Simulation summary

With HSE06 ΔSCF on r2SCAN+rVV10 geometries, we obtain for a surface Hf atom (bonded to 6 O, and to C of the adsorbate; 1.2 Å below the adsorbate-free surface's top heavy atom) beside intact adsorbed CO on bare monoclinic HfO2(001) (coverage 0.95 per nm²) (remark: its lab check passed, but had no case like this; the surface is metastable, as it has a lower form; its calibration, in a metal, may not carry over; a bond of the surface opens; less sure for a transition metal in a compound) a Hf 4f7/2 core-level binding energy (CLBE, from the surface's pre-adsorption vacuum level, aligned to one measured peak) of 21.84 eV.